Crystal, Space group, Functional, Result
C8H6CaO5, No. 14, r2SCAN+rVV10, valence-band density-of-states effective mass 12 m₀; valence-band effective DOS at 300 K 1.1e+21 per cm³; energy separation between the two highest valence bands 0.00 eV
V8Os, I4/mmm, DFT-r2SCAN, electronic density of states at the Fermi level N(EF) 1.23 per eV per atom
NbNaCs2I6, No. 225, r2SCAN+rVV10, formation energy -1.24 eV/atom
Pd12Sc3Sb, No. 123, DFT-r2SCAN, electronic density of states at the Fermi level N(EF) 0.36 per eV per atom
Ca5SrSe6, No. 12, r2SCAN+rVV10, elastic tensor component C44 43.2 GPa; elastic tensor component C55 43.4 GPa; elastic tensor component C66 35.6 GPa; elastic tensor component C15 -10.8 GPa; elastic tensor component C25 10.7 GPa; elastic tensor component C35 -0.1 GPa
Bi2InPt7P2, No. 139, DFT-r2SCAN, number of electrons in occupied 6s states per Bi atom 1.9; EF-referenced center of mass of the occupied Bi 6s partial DOS -10.98 eV; number of electrons in occupied 6p states per Bi atom 3.0; EF-referenced center of mass of the occupied Bi 6p partial DOS -3.44 eV; number of electrons in occupied 3p states per P atom 3.4; EF-referenced center of mass of the occupied P 3p partial DOS -4.95 eV
NpY3Rb3Se8, No. 166, DFT-HSE06, computed band gap Eg 2.35 eV
Rb3SeI, No. 62, r2SCAN+rVV10, atomic volume 44.1 Å³/atom